Computed values

Q: What does r2SCAN give for Rh6IrPt4 (C2/m)?
A: The atomic volume is 14.3 Å3/atom.